Computed values

Q: What does r2SCAN ΔSCF on r2SCAN+rVV10 geometries give for a C atom (in a molecule with no bond to the surface; bonded to 2 H and 2 C; one of 2 alike) of intact adsorbed (benzene)(1,3-cyclohexadiene)ruthenium on a-SiO2 (4.1 OH/nm²) (areal coverage of 0.69 per square nanometer) (remark: not checked against measurements; one small patch, and a learned potential made the glass; the surface is metastable, as it has a lower form)?
A: The core-level C 1s binding-energy shift (relative to C bonded to 2 H and 2 C in gaseous Ru(C6H6)(chd)) is 0.01 eV, the initial-state part of the C 1s shift (relative to C bonded to 2 H and 2 C in gaseous Ru(C6H6)(chd)) is 0.58 eV and the final-state (screening) part of the C 1s shift (relative to C bonded to 2 H and 2 C in gaseous Ru(C6H6)(chd)) is -0.57 eV.